| compound | symmetry | case | functional | remark | result | observed |
|---|---|---|---|---|---|---|
| AuCa2Mg | P4/mmm | - | HISS+SOC | - | cell volume per atom 27 Å3/atom | - |
| ordered In0.75Al0.25Bi | R3m | - | DFT-LDA | - | density of states N(E) averaged over approximately EF ± 0.2 eV 0.088 states/eV per atom | - |
| AuGeLiS2Se2Sr | P1 | - | r²SCAN | - | calculated band-gap energy 1.1 eV | - |
| CsCuK4O2S | P4/mmm | using the RbK4CuO2S cell parameters | HISS+SOC | without LO-TO splitting | highest-frequency Γ mode without LO–TO splitting 687 cm^-1 | - |
| AgBr4CoCu | I-4 | ε_[110] = +3%, uniaxial | HSE | - | lattice parameter c 10.83 Å; ρ 4.379 g/cm^3; mean nearest-neighbour (NN) spacing 2.481 Å; shortest Ag nearest-neighbour distance 2.732 Å; distance from Ag to its farthest first-shell neighbor 2.736 Å | - |
| CuGaO4Sn2 | C2/m | ε_[001] = +2%, uniaxial | HSE | - | cell volume per atom 15 Å3/atom | - |
| AgCaITe | R-3m | - | rVV10 | - | bulk modulus K 26 GPa | - |
| Mo5Ti3 | P4mm | - | HSE | - | calculated band-gap energy 0.0 eV | - |
| FeO4V | F222 | - | GGA-PBEsol | - | net magnetic moment μ 0.0 Bohr magnetons per atom | - |
| BaGaPdZn | R3m | - | GGA-PBEsol | - | density of states N(E) averaged over approximately EF ± 0.2 eV 0.541 states/eV per atom; Fermi velocity averaged over the Fermi surface 5.348 10⁵ m/s; G_VRH 20.27 GPa; polycrystalline Young's modulus (Hill) 54.17 GPa; stiffness matrix element C11 116.8 GPa; stiffness matrix element C12 58.44 GPa | - |
| PbPdTi | F-43m | using the TiPdSn cell parameters | HSE | - | calculated minimum direct band gap 1.603 eV | - |
| MoNb2S6 | Cm | - | optB88-vdW | - | density of states N(E) averaged over approximately EF ± 0.4 eV 0.393 states/eV per atom | - |
| BaPtInSn2 | Imm2 | -1.6% biaxial strain in the (001) plane | PET-OMAD-S (machine-learned potential) | - | elastic strain energy 3.017 meV atom⁻¹; direction-averaged in-plane stress σip (positive for tension) -1.153 GPa | - |
| CaF8Y2 | C2/m | - | B3LYP | - | calculated band-gap energy 9.3 eV | - |
| NbAl | P21/m | on the lattice of VAl | DFT-LDA | - | density of states N(E) averaged over approximately EF ± 0.2 eV 0.594 states/eV per atom; Fermi velocity averaged over the Fermi surface 4.012 10⁵ m/s | - |
| CrFeNb6V4 | C2/m | - | r²SCAN | - | bulk modulus K 191 GPa | - |
| Cd2Zn3S2Te3 | R3m | +1.6% biaxial strain in the (0001) plane | GGA-PBEsol | - | lowest zone-center optical phonon frequency (negative if imaginary) 24.95 cm^-1 | - |
| N3Sc2Ti | P-3m1 | - | RPA@r²SCAN | - | ΔEf -2.0 eV per atom | - |
| wurtzite MgTe | - | +1.5% (0001) biaxial strain | WC | - | calculated band-gap energy 2.2 eV | unstrained MgTe (β, wurtzite, P63mc): band gap = 3.49 eV (direct) |
| BiFFr2H5Rb | I4mm | - | r²SCAN | doubtful: the cell and its end members may not have kept one structure | ΔH_mix relative to Fr2RbBiF6 (Fm-3m) and Fr2RbBiH6 (Fm-3m) -14.32 meV atom⁻¹ | - |
| Ga5As4Sb | I-4 | - | PET-OMat-S (machine-learned potential) | - | ΔEf -0.3 eV per atom | - |
| Pd5SnSi | P4/mmm | - | HSE | - | cell volume per atom 16 Å3/atom | - |
| PbSi3CGe3 | Pmm2 | +3.6% biaxial strain in the (100) plane, other dimensions held | PET-MAD-S 1.6 (machine-learned potential) | - | lowest zone-center optical phonon frequency (negative if imaginary) 78.67 cm^-1 | - |
| stibnite S3Sb2 | - | - | rVV10 | without LO-TO splitting | highest-frequency Γ mode without LO–TO splitting 313 cm^-1 | - |